{"compound": "ZrHfS₂Se₂", "space_group": "Pm, monoclinic", "method": "HSE06+D3(BJ)", "calculated band-gap energy [eV]": 1.34}